First-principles data

| Compound | Symmetry | Method | Direct optical absorption onset E_onset at 1 μm⁻¹ [eV] | Theoretical onset energy in excess of the band gap E_g [eV] | Direct optical absorption onset E_onset at 10 μm⁻¹ [eV] | Direct optical absorption coefficient α at λ = 589 nm [per μm] | Photovoltaic efficiency limit of a 0.5 μm film from direct optical transitions [%] |
|---|---|---|---|---|---|---|---|
| C11H11NO4 | P-1 | r²SCAN+rVV10 shifted to the HSE06 gap | 3.01 | 0.01 | 3.64 | 0.00 | 4.3 |